First-principles data

Q: What does optB88-vdW give for TiVMoRu in F-43m (on the lattice of TiVMoCo)?
A: The theoretical bandgap energy is 0.00 eV.

Task: estimate the LAK result for BaO6Ta2 in Pbam.
Answer: theoretical bandgap energy 3.70 eV
Experiment gives BaO6Ta2 (orthorhombic) a band gap of 4.1 eV.